{"formula": "amorphous oxide with a metal composition of In:Ga:Zn = 2:1:2", "case": "O atom (bonded to 1 In and 2 Ga; 1.97 Å from the defect) at interstitial H (charge +1; as a hydroxyl; nearest metals Zn at 2.5 Å, Zn at 2.5 Å, Ga at 2.5 Å, In at 2.7 Å and In at 3.2 Å)", "xc": "r²SCAN", "remark": "such values missed their lab check; a learned potential made the glass", "¹⁷O quadrupolar coupling constant C_Q [MHz]": 3.57, "asymmetry parameter of the nuclear quadrupole interaction": 0.68}
{"formula": "amorphous In-Ga-O with In:Ga = 1:1", "case": "O atom (bonded to 1 In and 2 Ga; 2.60 Å from the defect) at an O vacancy holding two H (charge 0; as two H on metals; the missing O was bonded to 2 In and 1 Ga; nearest metals Ga at 1.7 Å, In at 2.2 Å, In at 2.2 Å, In at 3.6 Å and Ga at 3.7 Å)", "xc": "HSE06 on r2SCAN geometries", "remark": "such values missed their lab check; a learned potential made the glass", "¹⁷O quadrupolar coupling constant C_Q [MHz]": 5.77}
{"formula": "amorphous Ga-Zn-O with Ga:Zn = 5:1", "case": "O atom (bonded to 3 Ga; 3.88 Å from the defect) at an O vacancy holding two H (charge +2; as one H on metal and a hydroxyl; the missing O was bonded to 2 Ga and 1 Zn; nearest metals Ga at 1.8 Å, Ga at 2.1 Å, Zn at 2.5 Å, Ga at 2.9 Å and Ga at 3.1 Å)", "xc": "r²SCAN", "remark": "such values missed their lab check; a learned potential made the glass", "¹⁷O quadrupolar coupling constant C_Q [MHz]": -4.72, "asymmetry parameter of the nuclear quadrupole interaction": 0.81}
{"formula": "amorphous In-Ga-O with In:Ga = 1:2", "case": "O atom (bonded to 1 In and 2 Ga; 3.01 Å from the defect) at an O vacancy (charge 0; the missing O was bonded to 1 In and 2 Ga; nearest metals In at 1.7 Å, Ga at 1.8 Å, Ga at 2.8 Å, Ga at 3.1 Å and In at 3.3 Å)", "xc": "r²SCAN", "remark": "such values missed their lab check; a learned potential made the glass; includes a lasting rearrangement of the glass", "¹⁷O quadrupolar coupling constant C_Q [MHz]": 5.74, "asymmetry parameter of the nuclear quadrupole interaction": 0.68}
{"formula": "amorphous In-Ga-O with In:Ga = 1:5", "case": "O atom (bonded to 1 In and 2 Ga; 3.00 Å from the defect) at an O vacancy (charge +2; the missing O was bonded to 1 In and 2 Ga; nearest metals Ga at 2.2 Å, In at 2.3 Å, Ga at 2.7 Å, Ga at 2.9 Å and Ga at 3.3 Å)", "xc": "HSE06 on r2SCAN geometries", "remark": "such values missed their lab check; a learned potential made the glass", "¹⁷O quadrupolar coupling constant C_Q [MHz]": 6.12}
{"formula": "amorphous oxide with a metal composition of In:Ga:Zn = 2:3:1", "case": "O atom (bonded to 1 In, 2 Ga and 1 Zn at 1.91 to 2.42 Å), pristine, quenched model 4", "xc": "HSE06 on r2SCAN geometries", "remark": "such values missed their lab check; a learned potential made the glass", "¹⁷O quadrupolar coupling constant C_Q [MHz]": 2.94}
{"formula": "amorphous oxide with a metal composition of In:Ga:Zn = 2:1:3", "case": "O atom (bonded to 3 In and 1 Zn at 2.02 to 2.23 Å), pristine, quenched model 7", "xc": "r²SCAN", "remark": "such values missed their lab check; a learned potential made the glass", "¹⁷O quadrupolar coupling constant C_Q [MHz]": 2.13, "asymmetry parameter of the nuclear quadrupole interaction": 0.78}
{"formula": "amorphous oxide with a metal composition of In:Ga:Zn = 10:1:1", "case": "O atom (bonded to 2 In and 1 Ga; 3.33 Å from the defect) at an O vacancy (charge 0; the missing O was bonded to 2 In and 1 Ga; nearest metals In at 1.7 Å, Ga at 1.8 Å, In at 2.6 Å, Zn at 3.7 Å and Ga at 3.8 Å)", "xc": "LAK on r2SCAN geometries", "remark": "such values missed their lab check; a learned potential made the glass", "¹⁷O quadrupolar coupling constant C_Q [MHz]": 4.61}
{"formula": "amorphous oxide with a metal composition of In:Ga:Zn = 3:2:1", "case": "O atom (bonded to 2 In and 1 Ga; 3.08 Å from the defect) at an O vacancy (charge +2; the missing O was bonded to 3 In and 1 Ga; nearest metals In at 2.3 Å, In at 2.4 Å, Ga at 2.4 Å, In at 2.5 Å and Ga at 3.7 Å)", "xc": "LAK on r2SCAN geometries", "remark": "such values missed their lab check; a learned potential made the glass", "¹⁷O quadrupolar coupling constant C_Q [MHz]": 4.92}
{"formula": "amorphous oxide with a metal composition of In:Ga:Zn = 5:1:3", "case": "O atom (bonded to 4 In at 2.07 to 2.47 Å), pristine, quenched model 6", "xc": "r²SCAN", "remark": "such values missed their lab check; a learned potential made the glass", "¹⁷O quadrupolar coupling constant C_Q [MHz]": -3.55, "asymmetry parameter of the nuclear quadrupole interaction": 0.82}
{"formula": "amorphous oxide with a metal composition of In:Ga:Zn = 1:2:1", "case": "O atom (bonded to 2 Ga and 1 Zn; 3.66 Å from the defect) at interstitial H (charge +1; as a hydroxyl; nearest metals Ga at 2.4 Å, Ga at 2.5 Å, In at 2.6 Å, Ga at 2.7 Å and In at 3.0 Å)", "xc": "HSE06 on r2SCAN geometries", "remark": "such values missed their lab check; a learned potential made the glass", "¹⁷O quadrupolar coupling constant C_Q [MHz]": 5.41}
{"formula": "amorphous Ga-Zn oxide (Ga:Zn = 1:2)", "case": "O atom (bonded to 1 Ga and 3 Zn; 3.42 Å from the defect) at an O vacancy (charge 0; the missing O was bonded to 1 Ga and 2 Zn; nearest metals Ga at 1.5 Å, Zn at 1.5 Å, Zn at 2.1 Å, Ga at 3.2 Å and Zn at 3.4 Å)", "xc": "r²SCAN", "remark": "such values missed their lab check; a learned potential made the glass", "¹⁷O quadrupolar coupling constant C_Q [MHz]": 1.44, "asymmetry parameter of the nuclear quadrupole interaction": 0.39}
{"formula": "amorphous In-Zn oxide (In:Zn = 5:1)", "case": "O atom (bonded to 3 In and 1 Zn; 3.88 Å from the defect) at an O vacancy (charge +2; the missing O was bonded to 3 In; nearest metals In at 2.5 Å, In at 2.6 Å, In at 2.6 Å, In at 3.4 Å and In at 3.4 Å)", "xc": "r²SCAN", "remark": "such values missed their lab check; a learned potential made the glass", "¹⁷O quadrupolar coupling constant C_Q [MHz]": 2.57, "asymmetry parameter of the nuclear quadrupole interaction": 0.75}
{"formula": "amorphous oxide with a metal composition of In:Ga:Zn = 5:1:6", "case": "O atom (bonded to 4 In; 2.47 Å from the defect) at interstitial H (charge +1; as a hydroxyl; nearest metals In at 2.4 Å, Zn at 2.5 Å, In at 2.6 Å, In at 2.7 Å and In at 3.0 Å)", "xc": "LAK on r2SCAN geometries", "remark": "such values missed their lab check; a learned potential made the glass", "¹⁷O quadrupolar coupling constant C_Q [MHz]": 2.70}
{"formula": "amorphous In-Zn oxide (In:Zn = 2:1)", "case": "O atom (bonded to 2 In and 1 Zn; to 3 In and 1 Zn without the defect; 3.10 Å from the defect) at an O vacancy (charge +2; the missing O was bonded to 3 In; nearest metals In at 2.3 Å, In at 2.7 Å, In at 2.8 Å, Zn at 2.9 Å and Zn at 3.0 Å)", "xc": "HSE06 on r2SCAN geometries", "remark": "such values missed their lab check; a learned potential made the glass; includes a lasting rearrangement of the glass", "¹⁷O quadrupolar coupling constant C_Q [MHz]": 4.14}
{"formula": "amorphous Ga-Zn-O with Ga:Zn = 1:5", "case": "O atom (bonded to 1 Ga and 3 Zn at 1.87 to 2.20 Å), pristine, quenched model 3", "xc": "HSE06 on r2SCAN geometries", "remark": "such values missed their lab check; a learned potential made the glass", "¹⁷O quadrupolar coupling constant C_Q [MHz]": 2.92}
{"formula": "amorphous oxide with a metal composition of In:Ga:Zn = 4:1:1", "case": "O atom (bonded to 1 In, 1 Ga and 2 Zn; 3.61 Å from the defect) at an O vacancy holding one H (charge -1; as H on metal; the missing O was bonded to 2 In, 1 Ga and 1 Zn; nearest metals In at 1.7 Å, Ga at 1.8 Å, Zn at 2.3 Å, In at 2.5 Å and Zn at 3.8 Å)", "xc": "HSE06 on r2SCAN geometries", "remark": "such values missed their lab check; a learned potential made the glass; metals trap two of the electrons, and in HSE06 such forms are almost never as stable as charge +1", "¹⁷O quadrupolar coupling constant C_Q [MHz]": -3.22}
{"formula": "amorphous In-Ga-O with In:Ga = 2:1", "case": "O atom (bonded to 3 In and 1 Ga; 3.98 Å from the defect) at interstitial H (charge -1; as a hydroxyl; nearest metals Ga at 2.4 Å, In at 2.6 Å, Ga at 2.8 Å, In at 3.0 Å and In at 3.1 Å)", "xc": "LAK on r2SCAN geometries", "remark": "such values missed their lab check; a learned potential made the glass; metals trap two of the electrons, and in HSE06 such forms are almost never as stable as charge +1", "¹⁷O quadrupolar coupling constant C_Q [MHz]": 2.36}
{"formula": "amorphous In-Zn-O with In:Zn = 1:1", "case": "O atom (bonded to 4 In; 3.75 Å from the defect) at interstitial H (charge +1; as a hydroxyl; nearest metals In at 2.6 Å, Zn at 2.6 Å, In at 2.6 Å, In at 2.7 Å and In at 3.2 Å)", "xc": "r²SCAN", "remark": "such values missed their lab check; a learned potential made the glass", "¹⁷O quadrupolar coupling constant C_Q [MHz]": 2.51, "asymmetry parameter of the nuclear quadrupole interaction": 0.48}
{"formula": "amorphous In-Zn-O with In:Zn = 1:5", "case": "O atom (bonded to 4 Zn at 1.96 to 2.16 Å), pristine, quenched model 4", "xc": "r²SCAN", "remark": "such values missed their lab check; a learned potential made the glass", "¹⁷O quadrupolar coupling constant C_Q [MHz]": 2.28, "asymmetry parameter of the nuclear quadrupole interaction": 0.48}
{"formula": "amorphous In-Ga-O with In:Ga = 3:1", "case": "O atom (bonded to 2 In and 1 Ga; 2.82 Å from the defect) at interstitial H (charge -1; as H on metal; nearest metals Ga at 1.6 Å, In at 2.3 Å, In at 3.0 Å, Ga at 3.4 Å and In at 3.5 Å)", "xc": "LAK on r2SCAN geometries", "remark": "such values missed their lab check; a learned potential made the glass; usually not the lowest form at this charge; includes a lasting rearrangement of the glass", "¹⁷O quadrupolar coupling constant C_Q [MHz]": 4.75}
{"formula": "amorphous oxide with a metal composition of In:Ga:Zn = 1:4:1", "case": "O atom (bonded to 2 Ga and 1 Zn; 2.62 Å from the defect) at an O vacancy holding two H (charge +2; as one H on metal and a hydroxyl; the missing O was bonded to 3 Ga; nearest metals Ga at 1.5 Å, Zn at 2.9 Å, Ga at 3.0 Å, Ga at 3.0 Å and Ga at 3.0 Å)", "xc": "HSE06 on r2SCAN geometries", "remark": "such values missed their lab check; a learned potential made the glass; includes a lasting rearrangement of the glass", "¹⁷O quadrupolar coupling constant C_Q [MHz]": 5.22}
{"formula": "glassy In2O3", "case": "O atom (bonded to 4 In at 2.05 to 2.57 Å), pristine, quenched model 6", "xc": "r²SCAN", "remark": "such values missed their lab check; a learned potential made the glass", "¹⁷O quadrupolar coupling constant C_Q [MHz]": 3.07, "asymmetry parameter of the nuclear quadrupole interaction": 0.83}
{"formula": "amorphous oxide with a metal composition of In:Ga:Zn = 1:3:6", "case": "O atom (of a hydroxyl; neighbours Ga at 1.96 Å (which has 5 O), Zn at 2.00 Å (4 O); H at 0.976 Å; 0.98 Å from the defect) at interstitial H (charge +1; as a hydroxyl; nearest metals Ga at 2.4 Å, Zn at 2.6 Å, Zn at 2.6 Å, Ga at 2.8 Å and Zn at 3.1 Å)", "xc": "LAK on r2SCAN geometries", "remark": "such values missed their lab check; a learned potential made the glass", "¹⁷O quadrupolar coupling constant C_Q [MHz]": -6.04, "asymmetry parameter of the nuclear quadrupole interaction": 0.50}
{"formula": "amorphous oxide with a metal composition of In:Ga:Zn = 3:1:1", "case": "O atom (bonded to 4 In; 3.52 Å from the defect) at interstitial H (charge -1; as H on metal; nearest metals Zn at 1.9 Å, In at 1.9 Å, In at 2.1 Å, In at 3.1 Å and In at 3.2 Å)", "xc": "r²SCAN", "remark": "such values missed their lab check; a learned potential made the glass; usually not the lowest form at this charge; includes a lasting rearrangement of the glass", "¹⁷O quadrupolar coupling constant C_Q [MHz]": 2.36, "asymmetry parameter of the nuclear quadrupole interaction": 0.10}
{"formula": "amorphous Ga-Zn-O with Ga:Zn = 1:1", "case": "O atom (bonded to 1 Ga and 2 Zn; 3.24 Å from the defect) at interstitial H (charge +1; as a hydroxyl; nearest metals Ga at 2.4 Å, Zn at 2.4 Å, Ga at 3.0 Å, Zn at 3.1 Å and Zn at 3.5 Å)", "xc": "HSE06 on r2SCAN geometries", "remark": "such values missed their lab check; a learned potential made the glass; the sign means little, as η is near 1", "¹⁷O quadrupolar coupling constant C_Q [MHz]": -4.32}
{"formula": "amorphous Ga-Zn-O with Ga:Zn = 2:1", "case": "O atom (bonded to 3 Ga at 1.88 to 1.93 Å), pristine, quenched model 7", "xc": "HSE06 on r2SCAN geometries", "remark": "such values missed their lab check; a learned potential made the glass", "¹⁷O quadrupolar coupling constant C_Q [MHz]": 5.61}
{"formula": "amorphous oxide with a metal composition of In:Ga:Zn = 1:3:2", "case": "O atom (bonded to 1 In and 2 Ga; 2.83 Å from the defect) at interstitial H (charge -1; as H on metal; nearest metals Ga at 1.6 Å, Zn at 1.8 Å, Ga at 3.1 Å, In at 3.2 Å and Ga at 3.3 Å)", "xc": "LAK on r2SCAN geometries", "remark": "such values missed their lab check; a learned potential made the glass; usually not the lowest form at this charge", "¹⁷O quadrupolar coupling constant C_Q [MHz]": 4.75}
{"formula": "amorphous InGaZnO4 of low density (4.75 g/cm³)", "case": "O atom (bonded to 2 In and 1 Ga; to 2 In, 1 Ga and 1 Zn without the defect; 2.77 Å from the defect) at an O vacancy holding one H (charge -1; as H on metal; the missing O was bonded to 2 In, 1 Ga and 1 Zn; nearest metals In at 1.7 Å, Ga at 2.0 Å, In at 2.4 Å, Zn at 2.7 Å and Zn at 3.4 Å)", "xc": "r²SCAN", "remark": "such values missed their lab check; a learned potential made the glass; it may ionize in a larger cell; metals trap two of the electrons, and in HSE06 such forms are almost never as stable as charge +1", "¹⁷O quadrupolar coupling constant C_Q [MHz]": 3.40, "asymmetry parameter of the nuclear quadrupole interaction": 0.64}
{"formula": "glassy Ga2O3", "case": "O atom (bonded to 3 Ga at 1.87 to 1.91 Å) (the lower in coupling of 2 such), pristine, quenched model 7", "xc": "HSE06 on r2SCAN geometries", "remark": "such values missed their lab check; a learned potential made the glass", "¹⁷O quadrupolar coupling constant C_Q [MHz]": 6.46}